First-principles data

Calculations on tetragonal Th<sub>5</sub>SbTe<sub>4</sub> (space group P4/mmm) with r2SCAN+rVV10 yield a net magnetic moment of 0.00 μB/atom.

Calculations on rhombohedral ScZrNi<sub>2</sub>Sn<sub>2</sub> (space group R3m) with DFT (r2SCAN) yield a net magnetic moment of 0.00 μB/atom.

With DFT (r2SCAN), we obtain for tetragonal ThFe<sub>2</sub>Ge<sub>2</sub> (space group I4/mmm) a net magnetic moment of 0.00 μB/atom.

Calculations on MgInBr3 (space group Pnma) with DFT (r2SCAN) yield a net magnetic moment of 0.00 μB/atom.

With DFT (r2SCAN), we obtain for hexagonal Zr<sub>6</sub>AlTe<sub>2</sub> (space group P-62m) a net magnetic moment of 0.00 μB/atom.

Calculations on hexagonal strontium monoaluminate (space group P6<sub>3</sub>22) with r2SCAN+rVV10 yield a net magnetic moment of 0.00 μB/atom.

With DFT (r2SCAN), we obtain for La2Ni4ZnSi3 (space group P4mm) (remark: the magnetic order is undecided) a net magnetic moment of 0.08 μB/atom.

With DFT (r2SCAN), we obtain for Ba6La2Fe4O15 (space group Cc) (remark: the magnetic order is undecided) a net magnetic moment of 0.37 μB/atom.

With DFT (r2SCAN), we obtain for trigonal LiGdCu<sub>2</sub>As<sub>2</sub> (space group P-3m1) (remark: the magnetic order is undecided) a net magnetic moment of 1.17 μB/atom.

With DFT (r2SCAN), we obtain for monoclinic ScAsO<sub>3</sub> (space group P2<sub>1</sub>/m) a net magnetic moment of 0.00 μB/atom.

Calculations on trigonal Ba<sub>3</sub>Si<sub>6</sub>O<sub>9</sub>N<sub>4</sub> (space group P3) with DFT (r2SCAN) yield a net magnetic moment of 0.00 μB/atom.

With DFT (r2SCAN), we obtain for C15 ZrCo<sub>2</sub> a net magnetic moment of 0.67 μB/atom.

Calculations on monoclinic Pb<sub>2</sub>WO<sub>5</sub> (space group C2/m) with r2SCAN+rVV10 yield a net magnetic moment of 0.00 μB/atom.

Calculations on trigonal Mg<sub>2</sub>In<sub>2</sub>Te<sub>5</sub> (space group P-3m1) with hybrid DFT (HSE06) yield a net magnetic moment of 0.00 μB/atom.

Calculations on tetragonal Mg<sub>2</sub>HgSe<sub>3</sub> (space group I-4m2) with r2SCAN+rVV10 yield a net magnetic moment of 0.00 μB/atom.

Calculations on orthorhombic aluminum orthoniobate (space group Pbcn) with DFT (r2SCAN) yield a net magnetic moment of 0.00 μB/atom.

With r2SCAN+rVV10, we obtain for monoclinic YCBr (space group C2/m) a net magnetic moment of 0.00 μB/atom.

With r2SCAN+D4, we obtain for trigonal SbTe<sub>2</sub> (space group P-3m1) a net magnetic moment of 0.00 μB/atom.

Calculations on orthorhombic La<sub>5</sub>Pb<sub>2</sub>Sn<sub>2</sub> (space group Cmce) with r2SCAN+rVV10 (remark: the magnetic order is undecided) yield a net magnetic moment of 0.08 μB/atom.

Calculations on tetragonal CaGa<sub>4</sub> (space group I4/mmm) with DFT (r2SCAN) yield a net magnetic moment of 0.00 μB/atom.

With DFT (r2SCAN), we obtain for tetragonal SmTi<sub>2</sub>Ir<sub>2</sub> (space group I4/mmm) (remark: 4f moments left out) a net magnetic moment of 0.00 μB/atom.

With r2SCAN+rVV10, we obtain for monoclinic Ca<sub>3</sub>CuAg (space group P2<sub>1</sub>/m) a net magnetic moment of 0.00 μB/atom.

Calculations on orthorhombic AgCrZrS<sub>4</sub> (space group Imma) with DFT (r2SCAN) yield a net magnetic moment of 0.00 μB/atom.

With r2SCAN+rVV10, we obtain for Pb2Bi2Po2S3 (space group P-3m1) a net magnetic moment of 0.00 μB/atom.

Calculations on cubic Ru<sub>2</sub>VIn (space group Fm-3m) with hybrid DFT (HSE06) yield a net magnetic moment of 0.00 μB/atom.

Calculations on tetragonal ScNi<sub>12</sub>Sn<sub>3</sub> (space group P4/mmm) with DFT (r2SCAN) (remark: the magnetic order is undecided) yield a net magnetic moment of 0.06 μB/atom.

With r2SCAN+rVV10, we obtain for Ti2NiRhSb2 (space group R3m) (remark: the magnetic order is undecided) a net magnetic moment of 0.00 μB/atom.

Calculations on Dy2Rh6B (space group Fm-3m) with DFT (r2SCAN) (remark: 4f moments left out) yield a net magnetic moment of 0.00 μB/atom.

Calculations on Pb2La2O7 (space group Fd-3m) with DFT (r2SCAN) yield a net magnetic moment of 0.00 μB/atom.

With r2SCAN+rVV10, we obtain for monoclinic K<sub>3</sub>GaTe<sub>3</sub> (space group P2<sub>1</sub>/c) a net magnetic moment of 0.00 μB/atom.

Calculations on orthorhombic PbTi<sub>2</sub>O<sub>5</sub> (space group Pmmn) with r2SCAN+U yield a net magnetic moment of 0.00 μB/atom.

Calculations on monoclinic Sr<sub>2</sub>Mg(PO<sub>4</sub>)<sub>2</sub> (space group P2<sub>1</sub>/c) with DFT (r2SCAN) yield a net magnetic moment of 0.00 μB/atom.